DFT results

Compound; System; Method; Remark; Result
Ti–O bond cleavage in Ti(OH)3-OTi(OH)3 (a cluster model of TiO2) by NH3 in aqueous solution; 3 additional explicit water molecules, 1 M etchant, pathway in which the metal first binds the incoming group; PBE0-D3(BJ)/SMD//B3LYP-D4; "this method missed its lab check; includes the metal's uptake of water; the metal may hold too few waters; forms with a further bridge, which can be much lower, were left out"; "Gibbs free energy change from the separated reactants to the bond-intact intermediate bearing a new non-water ligand on the metal center at 25 °C 15.0 kJ/mol; relative free energy of TS2 at 25 °C (Ti-O cleavage, separated reactants taken as zero) 50.9 kJ/mol; ΔG of the product complex vs. separated reactants (25 °C) 44.3 kJ/mol"
aqueous cleavage of the Si-O bond of Si(OH)2-O in the ring Si(OH)2O(Si(OH)2O)2 (a cluster model of strained SiO2) by HF2⁻; associative pathway, 3 additional explicit waters, etchant concentration 1 mol/L; LC-ωPBE-D3(BJ)/SMD//B3LYP-D4; this method missed its lab check; free energy ΔG of the reaction intermediate referenced to infinitely separated reactants (adduct, 25 °C) 18.1 kJ/mol
aqueous HF etching of the Hf–O bond of Hf(OH)3-OY(OH)2(H2O) (cluster model of doped/mixed HfO2); 3 additional explicit water molecules, 1 M etchant, pathway in which the metal first binds the incoming group; LC-ωPBE-D3(BJ)/SMD//B3LYP-D4; "this method missed its lab check; a structure keeps a stray imaginary mode; includes the metal's uptake of water; the metal may hold too few waters; forms with a further bridge, which can be much lower, were left out"; Gibbs free energy change from the separated reactants to the bond-intact intermediate bearing a new non-water ligand on the metal center at 25 °C -155.2 kJ/mol
Si–O cleavage reaction Si(OH)3–OGa(OH)2(H2O) + F⁻ in water (gallium silicate cluster model); associative pathway, 3 additional explicit waters, etchant concentration 1 mol/L; PBE0-D3(BJ)/SMD//B3LYP-D4; "this method missed its lab check; includes the metal's uptake of water; the metal may hold too few waters; forms with a further bridge, which can be much lower, were left out"; free energy ΔG of the reaction intermediate referenced to infinitely separated reactants (adduct, 25 °C) 3.8 kJ/mol
the aqueous cleavage of the Si-Si bond of Si(SiH3)2F-SiH3 (a cluster model of silicon) by acid hydrolysis with H3O⁺; 3 further explicit waters, etchant at 1 mol/L, associative path; PBE0-D3(BJ)/SMD//B3LYP-D4; "this method missed its lab check; a structure keeps a stray imaginary mode; probably too high, as the hydronium must stay beside the bond"; free energy ΔG of the reaction intermediate referenced to infinitely separated reactants (adduct, 25 °C) 97.2 kJ/mol